{"compound": "α-Ta3Ge", "system": "r2SCAN lattice parameters and atomic positions", "method": "LAK + Boltzmann transport with a constant mean free path", "remark": "not checked against measurements", "transverse Lorentz-force magnetoresistance Δρ/ρ (mean over three axes, B × MFP = 100 T nm) [%]": 4.3, "transverse Lorentz-force magnetoresistance Δρ/ρ (mean over three axes, B × MFP = 1000 T nm) [%]": 110, "relative resistivity change from orbital motion in a longitudinal magnetic field, averaged over three axes at Bℓ = 100 T nm [%]": 1.6, "relative resistivity change from orbital motion in a longitudinal magnetic field, averaged over three axes at Bℓ = 1000 T nm [%]": 28}
{"compound": "an adlayer of chd on Ir(211)", "system": "1.82 nm² cell, chd: 1,3-cyclohexadiene", "method": "rev-vdW-DF2", "remark": "not checked against measurements; a forced packing, past saturation", "E_ads per adsorbate at 4.4 nm⁻² (average, negative = bound) [eV]": -1.02}
{"compound": "amorphous In-Ga mixed oxide with a molar In-to-Ga ratio of 2:1", "system": "In atom (neighbours O at 2.09, 2.10, 2.10, 2.18 and 2.24 Å; nearest metal Ga at 3.06 Å; 2.33 Å from the defect) at an O vacancy (charge +1; the missing O was bonded to 3 In; nearest metals In at 1.9 Å, In at 2.1 Å, In at 2.3 Å, In at 3.4 Å and In at 3.4 Å)", "method": "DFT (r2SCAN)", "remark": "a learned potential made the glass; this form is never the stable one in HSE06", "s contribution to the local spin moment in the PAW sphere [electrons]": 0.003, "p spin population ρ_p inside the atom's PAW sphere [electrons]": 0.000, "d-orbital spin population in the atom's PAW sphere [electrons]": 0.001}
{"compound": "Al3Ni", "space_group": "Pnma", "system": "0.2 at.% Al-rich", "method": "RPBE + transition-state theory with r²SCAN vibrations", "remark": "the same calculation in r2SCAN missed its lab check on diffusion in compounds; leaves out a mechanism that could be faster; a lower path may exist", "local Arrhenius slope −k_B ∂ln D/∂(1/T) at 300 °C for net-transport, non-tracer D of whole formula units along b [eV]": 2.05, "common logarithm of the b-axis net-transport diffusivity (not the tracer value) of whole formula units in cm²/s at 100 °C": -29.7, "common logarithm of the b-axis net-transport diffusivity (not the tracer value) of whole formula units in cm²/s at 300 °C": -20.1, "common logarithm of the b-axis net-transport diffusivity (not the tracer value) of whole formula units in cm²/s at 400 °C": -17.3}
{"compound": "aluminum-doped silicon (Fd-3m) with a substitutional dopant concentration of 3.9×10²⁰ cm⁻³ (0.781 at.%)", "system": "periodic charge-neutral doping, pristine r2SCAN lattice constants, SOC not included", "method": "HSE06 on r²SCAN geometries", "remark": "this method missed its lab check", "calculated E_g(charged) − E_g(neutral) for the undoped host with as many holes in jellium [eV]": -0.006, "m*_opt (undoped host + jellium, same hole concentration) [m0]": 0.348, "unscreened plasma energy of the undoped host at the same hole concentration with a jellium background [eV]": 1.24}
{"compound": "amorphous Si3N4 with 4.3×10¹⁴ cm⁻² NH2 and 4.3×10¹⁴ cm⁻² NH", "system": "reaction NH2* + imidazole → N2C3H3* + NH3, supercell area of 1.16 nm²", "method": "r²SCAN+rVV10", "remark": "not checked against measurements; its edge-sharing tetrahedra may be unusually reactive; one patch of a glass that a learned potential made; other bonds change too; the slab has a lower form", "reaction energy from the separated reactants to the adsorbed products [eV]": -0.60, "ΔE_r for non-interacting reactants going to non-interacting products [eV]": -0.41, "byproduct desorption energy, E_des [eV]": 0.19}
{"compound": "dimerized Ge(100) (2×1) with a monolayer of H, one on each dimer atom", "system": "Hf atom (in C6H18HfN3; bonded to 3 N, and to Ge of the surface) of the adsorbed product of the step Ge-H* + Hf(NMe2)4 → Ge-Hf(NMe2)3* + HNMe2, 0.78 nm⁻² coverage", "method": "r²SCAN ΔSCF on r²SCAN+rVV10 geometries", "remark": "its lab check passed, but had no case like this; its calibration, in a metal, may not carry over; the product may have lower forms; less sure, as electrons probably drifted into a level that the hole pulls down; less sure for a transition metal in a compound", "BE(Hf 4f7/2) relative to E_vac of the surface prior to adsorption (single-line experimental calibration) [eV]": 20.04}
{"compound": "amorphous HfO2/amorphous Al2O3 heterostructure", "system": "Hf atom (bonded to 6 O at 2.00 to 2.44 Å and 1 Hf at 3.60 Å; 1.9 Å from the defect's centre; 3.7 Å into the amorphous HfO2 from the interface) at an O vacancy (charge 0; 4.1 Å into the amorphous HfO2 from the interface) in a stack", "method": "hybrid DFT (HSE06)", "remark": "one small model of the interface", "Hf IAO charge (ground state) [e]": 1.29}
{"compound": "Ru(0001) (clean surface)", "system": "reaction AlMe2(OiPr) → AlMe(OiPr)* + Me* (AlMe2(OiPr) = isopropoxodimethylaluminium) at a full inhibitor layer of acetic acid (bound by AcOH → C2H3O2* + ½ H2; 7.6 per nm²), A = 1.57 nm², P = 10 Pa", "method": "transition-state theory on r²SCAN+rVV10", "remark": "not checked against measurements; from a constrained structure, not a true saddle; the final products' energy is unknown; with estimated vibrations", "log10 of the net turnover frequency in s⁻¹ at 150 °C, neglecting competing reactions": -41.9, "log10 of the net turnover frequency in s⁻¹ at 250 °C, neglecting competing reactions": -34.4, "log10 of the net turnover frequency in s⁻¹ at 350 °C, neglecting competing reactions": -29.3}
{"compound": "ligand-transfer intermediate in the gas-phase reaction Nb(CH3)3Cl2 + AlH3 → NbH(CH3)3Cl + AlH2Cl", "system": "S = 0, new bonds formed and old bonds not yet broken", "method": "ωB97M-V//ωB97X-D3(BJ)", "remark": "not checked against measurements", "enthalpy minus the summed enthalpies of the isolated reactants, all at 298 K [kJ mol⁻¹]": -102.4}
{"compound": "interstitial O in amorphous InGaZnO4", "system": "at a site where it rests at charge 0 as a peroxide ion, with O bonded to In at 2.15 Å, Ga at 2.20 Å, In at 2.30 Å, and O bonded to Ga at 1.95 Å, Zn at 2.13 Å, Fermi level at the conduction band minimum, against ½O2", "method": "HISS", "remark": "a learned potential made the glass; not checked against measurements, and a related check on crystals missed; one site in one model; includes a lasting rearrangement of the glass", "ΔE_f (charge -2) [eV]": -1.11}
{"compound": "amorphous mixed oxide of indium, gallium and zinc in the atomic proportions 1:2:1", "system": "O atom (bonded to 2 In and 1 Ga; 3.21 Å from the defect) at an O vacancy holding one H (charge +1; as H on metal; the missing O was bonded to 1 In, 2 Ga and 1 Zn; nearest metals Ga at 1.8 Å, In at 2.0 Å, Ga at 2.5 Å, Zn at 2.6 Å and Ga at 3.7 Å)", "method": "DFT (r2SCAN)", "remark": "such values missed their lab check; a learned potential made the glass", "nuclear quadrupole coupling constant C_Q of ¹⁷O [MHz]": 4.30, "quadrupole asymmetry parameter η": 0.58}
{"compound": "Ti:HfO2 in the non-polar Pbcn phase, 3.12% Ti on cation sites", "system": "zero stress, one Hf31TiO64 special quasirandom structure (SQS)", "method": "r²SCAN+rVV10", "remark": "not checked against measurements", "energy above the polar orthorhombic phase (Pca2_1) [meV per formula unit]": 55.5}
{"compound": "Ge monomer on Mo(110)", "method": "RPBE", "remark": "the same calculation in r2SCAN+rVV10 missed its lab check on barriers", "adatom migration barrier for hopping in the most favorable direction [eV]": 0.563}
{"compound": "H interstitial in amorphous In-Ga-Zn-O (In:Ga:Zn = 2:1:2)", "system": "simulation cell of 161 atoms, sample ID 7", "method": "HSE06 (relaxed in HSE06) + transition-state theory with r²SCAN prefactors", "remark": "a learned potential made the glass; the activation energy is too high, to judge by measurements", "common logarithm of the defect's diffusion coefficient in cm² s⁻¹, charge state +1, 100 °C": -19.4, "common logarithm of the defect's diffusion coefficient in cm² s⁻¹, charge state +1, 200 °C": -15.5, "common logarithm of the defect's diffusion coefficient in cm² s⁻¹, charge state +1, 300 °C": -12.9, "common logarithm of the defect's diffusion coefficient in cm² s⁻¹, charge state +1, 400 °C": -11.2}
{"compound": "polar orthorhombic (Pca21) HfO2 with La on 6.25% of the cation sites and compensating vacancies on 1.56% of the O sites, with the dopants filling adjacent cation planes in turn, normal to the polar phase's c axis", "system": "stress-free, Hf30La2O63 cell, uniform polarization reversal with the polar and spacer layers swapping roles", "method": "r²SCAN+rVV10", "volume per cation site at the transition state [Å3]": 35.76, "calculated bandgap energy (at the transition state) [eV]": 3.99}
{"compound": "CH3OH adsorbed on N-terminated ε-TaN(10-11)", "method": "detailed balance with unit sticking on optB88-vdW//rev-vdW-DF2", "remark": "the same calculation in rev-vdW-DF2 missed its lab check on binding energies", "base-10 logarithm of the desorption rate constant in s⁻¹ at 200 °C": 0.7, "base-10 logarithm of the desorption rate constant in s⁻¹ at 300 °C": 3.3, "base-10 logarithm of the desorption rate constant in s⁻¹ at 400 °C": 5.2}
{"compound": "gas-phase reaction P(iPr)3 → P(iPr)2 + iPr", "method": "ωB97M(2)//PBE0-D3(BJ)", "BDE_298 [kJ mol⁻¹]": 282.9}
{"compound": "amorphous Ga-Zn mixed oxide with a molar Ga-to-Zn ratio of 5:1", "system": "Ga atom (neighbours O at 1.85, 1.88 and 1.90 Å; nearest metal Ga at 2.97 Å; 1.68 Å from the defect) with the most spin in its sphere at an O vacancy (charge +1; the missing O was bonded to 3 Ga; nearest metals Ga at 1.7 Å, Ga at 1.8 Å, Ga at 2.3 Å, Ga at 3.4 Å and Ga at 3.4 Å)", "method": "HSE06 on r²SCAN geometries", "remark": "a learned potential made the glass; this form is never the stable one in HSE06", "s contribution to the local spin moment in the PAW sphere [electrons]": 0.110, "p spin population ρ_p inside the atom's PAW sphere [electrons]": 0.109, "d-orbital spin population in the atom's PAW sphere [electrons]": 0.013}
{"compound": "gaseous V(SiH3)3", "system": "name: tris(silyl)vanadium", "method": "B2GP-PLYP-D3(BJ)//ωB97X-D3(BJ)", "remark": "not checked against measurements", "vertical detachment energy of the anion [eV]": 3.31}
{"compound": "bare (100) face of TiN", "system": "reaction Ru(EtCp)2 → C14H17Ru* + H* (by C-H scission, on the surface's metal atoms; Ru(EtCp)2 = bis(ethylcyclopentadienyl)ruthenium) at a full inhibitor layer of 1,3-dimethylimidazol-2-ylidene (bound by IMe → C5H7N2* + ½ H2; 3.4 per nm²), supercell area of 1.78 nm²", "method": "r²SCAN+rVV10", "Bader partial charge on the reacting C atom in the transition-state structure [e]": -0.32, "Bader partial charge on the reacting H atom in the transition-state structure [e]": 0.29}
{"compound": "Si(100)-(2×1) with the dangling bond of each dimer atom saturated by H", "system": "band of the C-C stretch of CH3 bonded to C (mixed with the rock of CH3 bonded to N; rock of CH3 bonded to C; one mode per cell) at the reacting site after the step Si-H* + Hf(NEtMe)4 → Si-NEtMe* + HfH(NEtMe)3, simulation cell of 1.2 nm²", "method": "rev-vdW-DF2", "remark": "not checked against measurements; the product may have lower forms", "IR intensity per cell with the field normal to the surface [km/mol]": 13}
{"compound": "O vacancy close to the GaN(1-100)/SiO2 interface", "system": "4.3 Å deep in the a-SiO2 layer measured from interface 2, bonded to 2 Si", "method": "hybrid DFT (HSE06)", "remark": "one site in one model", "net magnetic moment (spin only) in charge state 0 [μB]": 0.00, "shortest Si-Si distance across the vacancy in charge state 0 [angstrom]": 2.41}
{"compound": "gaseous TeHF", "system": "name: fluorohydridotellurium", "method": "CCSD(T)//ωB97X-D3(BJ)", "adiabatic electron affinity (AEA) [eV]": 1.10}
{"compound": "the aqueous half-reaction [RuO4]⁻ + H2O + H⁺ + e⁻ ⇌ [RuO3(OH)(H2O)]⁻", "method": "ωB97M-V/SMD//B3LYP-D4 with no outer waters", "remark": "this method missed its lab check; the method's mean absolute error on like measurements is 0.49 V", "standard reduction potential on the SHE scale [V]": 1.25}
{"compound": "oxygen atom transfer between WOCl4 and CO to give WCl4 and CO2 in the gas phase", "method": "ωB97M-V//ωB97X-D3(BJ)", "remark": "this method missed its lab check on activation energies; a far lower saddle may exist; strong spin-orbit coupling is left out", "activation enthalpy at 298 K relative to the separated reactants on the triplet surface [kJ mol⁻¹]": 319.4}
{"compound": "amorphous Ga-Zn oxide (Ga:Zn = 1:5)", "system": "O atom (bonded to 1 Ga and 3 Zn; 2.81 Å from the defect) at an O vacancy holding one H (charge +1; as H on metal; the missing O was bonded to 1 Ga and 3 Zn; nearest metals Zn at 1.5 Å, Zn at 2.1 Å, Zn at 2.1 Å, Ga at 2.4 Å and Zn at 3.4 Å)", "method": "DFT (r2SCAN)", "remark": "such values missed their lab check; a learned potential made the glass", "nuclear quadrupole coupling constant C_Q of ¹⁷O [MHz]": -3.56, "quadrupole asymmetry parameter η": 0.75}
{"compound": "hcp Zr (11-24)[1-100] symmetric tilt grain boundary", "method": "DFT (PBEsol)", "remark": "the same calculation in r2SCAN missed its lab check; a lower structure may exist; may depend on the cell's size; the boundary is a wide layer", "grain boundary energy per unit area [J m-2]": 0.520}
{"compound": "amorphous mixed oxide of indium, gallium and zinc in the atomic proportions 2:1:1", "system": "Zn atom (bonded to 4 O at 1.92 to 2.01 Å), quenched structure 3, no defects", "method": "HSE06 on r²SCAN geometries", "remark": "such values missed their lab check; a learned potential made the glass", "zinc-67 quadrupolar coupling C_Q [MHz]": 26.9}
{"compound": "dissociation of adsorbed AlFI into adsorbed AlF and I on the Al/Co-terminated CoAl(110) surface", "method": "harmonic transition-state theory on r²SCAN+rVV10//rev-vdW-DF2", "remark": "the same calculation in rev-vdW-DF2 missed its lab check on barriers; a bond is so stretched that an adsorbate may be little more than its pieces; the slab's lower magnetic state isn't used", "lg(k_fwd/s⁻¹) at 200 °C": 10.3, "lg(k_fwd/s⁻¹) at 300 °C": 10.8, "lg(k_fwd/s⁻¹) at 400 °C": 11.1}
{"compound": "amorphous In-Ga mixed oxide with a molar In-to-Ga ratio of 1:1", "system": "Ga atom (neighbours O at 1.83, 1.87, 1.88, 1.98 and 2.22 Å; nearest metal Ga at 3.09 Å), quenched structure 2, no defects", "method": "DFT (r2SCAN)", "remark": "not checked against measurements; a learned potential made the glass", "initial-state Ga 1s core-level binding energy shift relative to the Ga average in the defect-free film [eV]": -0.12}
{"compound": "O_i in the W(110)/a-Al2O3/W(110) stack with 6.2 excess O per nm²", "system": "1.4 Å from the outermost atomic plane of the electrode at interface 1, 8.8×10¹³ cm⁻²", "method": "LAK", "remark": "one site in one model; unstable Bader basins", "ΔN_Bader of the electrode due to the defect (positive for electrons gained)": -1.09, "Bader effective charge of the O atom (negative = electrons gained) [e]": -1.28}